DFT results

According to r2SCAN, Ca3Ga2Sn2 (space group Immm) has a bulk modulus B0 of 46 GPa.